Computed values

SiMe3(NEt2) adsorbed on α-cristobalite SiO2(101) with 2.4 OSiMe3 and 2.4 OH per nm², not dissociated, surface concentration 0.61E14 cm-2 | rev-vdW-DF2//r2SCAN+rVV10 (remark: not checked against measurements; one of several forms of this termination) | E_ads (negative for stable adsorption) -0.52 eV